r2SCAN meta-GGA predicts that PdZr2Sb3 [P-4m2, no. 115] has a formation energy per atom of -0.67 eV/atom. r2SCAN meta-GGA predicts that MgLa2 [P-3m1, no. 164] has a formation energy per atom of -0.03 eV/atom. r2SCAN+rVV10 gives HfCuNaSe3 [Cmcm, no. 63] a formation energy per atom of -1.21 eV/atom. r2SCAN meta-GGA predicts that Mo3Ti2H2 [I4/mmm, no. 139] has a formation energy per atom of -0.25 eV/atom.